monoclinic FeAsTe in No. 14, ε_[010] = -1%, uniaxial by HSE → calculated electronic band gap 1.7 eV